DFT results

When Al8As8GaInSb2 in C2, no. 5 is calculated with PBEsol, the excess enthalpy over a mechanical mixture of Imm2 GaAl4As4Sb and Imm2 InAl4As4Sb is 0.409 meV atom⁻¹.